Computed values

With r²SCAN+U, we obtain for HfNiTl$_{2}$O$_{6}$ (space group R3, #146) a site-averaged Ni spin moment (incl. induced contributions) of 2 μ_B.

With r²SCAN+U+rVV10, we obtain for MnPb$_{2}$Cl$_{6}$ (space group P4$_{2}$/mnm, #136) a site-averaged Mn spin moment (incl. induced contributions) of 5 μ_B.

With r²SCAN+U+rVV10, we obtain for MnTlICl$_{2}$ (space group P2$_{1}$/m, #11) a site-averaged Mn spin moment (incl. induced contributions) of 5 μ_B.

With r2SCAN, we obtain for Mn$_{3}$Br$_{7}$Cl (space group P3m1, #156) a site-averaged Mn spin moment (incl. induced contributions) of 4.32 μ_B.

Calculations on Mn$_{2}$K$_{2}$O$_{3}$ (space group P2$_{1}$/c, #14) with r2SCAN yield a site-averaged Mn spin moment (incl. induced contributions) of 4.85 μ_B.

Calculations on FeFr$_{2}$F$_{6}$ (space group I4/mmm, #139) with r²SCAN+U yield a site-averaged Fe spin moment (incl. induced contributions) of 4 μ_B.

Calculations on IrCrO$_{4}$ (space group Cmmm, #65) with r2SCAN yield a site-averaged Cr spin moment (incl. induced contributions) of 1.45 μ_B.

Calculations on AuZrF6 (space group P-1) with r²SCAN+rVV10 yield a site-averaged Au spin moment (incl. induced contributions) of 1 μ_B.

With r²SCAN+rVV10, we obtain for Tl2OsBr4Cl2 (space group C2/m) a site-averaged Os spin moment (incl. induced contributions) of 2 μ_B.

With r²SCAN+U, we obtain for VYO$_{3}$ (space group P6$_{3}$cm, #185) a site-averaged V spin moment (incl. induced contributions) of 2 μ_B.

Calculations on VTl$_{2}$Br$_{4}$F$_{2}$ (space group I4/mmm, #139) with r²SCAN+U+rVV10 yield a site-averaged V spin moment (incl. induced contributions) of 1 μ_B.

With r2SCAN, we obtain for ReKCl$_{6}$ (space group F$\bar{4}$3m, #216) a site-averaged Re spin moment (incl. induced contributions) of 1.99 μ_B.

Calculations on RuSnMnO$_{6}$ (space group P4$_{2}$nm, #102) with r2SCAN yield a site-averaged Mn spin moment (incl. induced contributions) of 2.95 μ_B and a site-averaged Ru spin moment (incl. induced contributions) of 1.96 μ_B.

Calculations on Cs2Mn2Cl7 (space group Cmmm) with r2SCAN yield a site-averaged Mn spin moment (incl. induced contributions) of 4.45 μ_B.

With r2SCAN, we obtain for CaCu6O8 (space group Fm-3m) a site-averaged Cu spin moment (incl. induced contributions) of 0.53 μ_B.

With r2SCAN, we obtain for cobalt carbodiimide (space group P6$_{3}$/mmc, #194) a site-averaged Co spin moment (incl. induced contributions) of 2.86 μ_B.

Calculations on NiCo$_{2}$YB (space group P4/mmm, #123) with r2SCAN yield a site-averaged Co spin moment (incl. induced contributions) of 0.94 μ_B.

With r2SCAN, we obtain for MnCdSe$_{2}$ (space group P3m1, #156) a site-averaged Mn spin moment (incl. induced contributions) of 4.9 μ_B.

With r²SCAN+rVV10, we obtain for IrRb$_{2}$Cl$_{4}$F$_{2}$ (space group C2/m, #12) a site-averaged Ir spin moment (incl. induced contributions) of 1 μ_B.

Calculations on RuAg$_{2}$F$_{6}$ (space group P4/mnc, #128) with r2SCAN yield a site-averaged Ru spin moment (incl. induced contributions) of 2 μ_B.

With r²SCAN+U, we obtain for Rb$_{2}$Ni(H$_{2}$P$_{2}$O$_{7}$)$_{2}$·2H$_{2}$O (space group P$\bar{1}$, #2) a site-averaged Ni spin moment (incl. induced contributions) of 2 μ_B.

With r²SCAN+U, we obtain for AgCoInF6 (space group P-31c) a site-averaged Co spin moment (incl. induced contributions) of 3 μ_B.

With r²SCAN+U, we obtain for InGeWO$_{6}$ (space group P4$_{2}$nm, #102) a site-averaged W spin moment (incl. induced contributions) of 1 μ_B.

Calculations on cubic perovskite thallium manganese chloride (space group Pm$\bar{3}$m, #221) with r²SCAN+U+rVV10 yield a site-averaged Mn spin moment (incl. induced contributions) of 5 μ_B.